DFT results

DD-PBE0 on HSE06 geometries predicts that a Co dopant on a Sn site (Co_Sn) in rutile SnO2 (charge 0, spin 1/2, about D2h symmetry, nucleus: Sn with 6 O at 2.04 to 2.11 Å, 3.66 Å from the atom with the most spin, mean of 4 alike) has an atomic spin population (Voronoi partitioning) of 0.000 electrons.
PBEsol on HSE06 geometries gives Co on Hf's site in HfSiO4 in I41/amd (charge +1, spin 3, about C1 symmetry, nucleus: Si with 4 O at 1.59 to 1.67 Å, 3.34 Å from the atom with the most spin) (remark: a lower, rearranged state exists; the ground state is unsure) an atomic spin population (Voronoi partitioning) of -0.005 electrons.
HSE06 gives B on C's site next to S on C's site in 4H-SiC in P63mc (4H polytype, charge 0, spin 1/2, on the hexagonal site of C and the quasi-cubic site of C, about C1 symmetry, nucleus: C with 4 Si at 1.84 to 1.90 Å, 1.84 Å from the atom with the most spin) (remark: probably depends on the cell's size) an atomic spin population (Voronoi partitioning) of 0.025 electrons, a s contribution to the site's PAW-sphere spin magnetisation of 0.004 electrons and a p-projected spin magnetization within the atom's PAW sphere of 0.004 electrons.
HSE06 predicts that a F dopant on an O site paired with a Ge dopant on a La site (F_O–Ge_La) in A-La2O3 (charge -1, spin 1/2, on the O site with 4 La at a mean 2.39 Å, about C1 symmetry, nucleus: Ge with 2 O at 1.93 to 1.99 Å and 1 La at 3.24 Å, part of the defect and with the most spin) (remark: this charge is never the stable one) has an atomic spin population (Voronoi partitioning) of 0.497 electrons, a s contribution to the site's PAW-sphere spin magnetisation of -0.002 electrons, a p-projected spin magnetization within the atom's PAW sphere of 0.232 electrons and a d-projected spin magnetization within the atom's PAW sphere of 0.003 electrons.